Simulation summary

Q: What does PBEsol give for a supported Zn_3 cluster on the θ-TaN(0001) surface with a complete NH layer in the next N positions (unreacted with the surface) (remark: the same calculation in r2SCAN+rVV10 missed its lab check; an idealized termination)?
A: The energy of the heaped or upright form relative to the flat-lying form is 0.20 eV.

Q: What does DD-RSH-CAM give for a cobalt atom occupying a strontium lattice site (Co$_{Sr}$) in cubic O$_3$SrTi in Pm$\bar{3}$m, no. 221?
A: The nearest-neighbour Co–O distance, charge state +3 is 1.85 Å, the distance of the Co atom from the lattice site, charge +3 is 1.02 Å, the nearest-neighbour Co–O distance, charge state +2 is 1.89 Å, the distance of the Co atom from the lattice site, charge +2 is 1.07 Å, the nearest-neighbour Co–O distance, charge state 0 is 2.04 Å and the distance of the Co atom from the lattice site, charge 0 is 0.92 Å.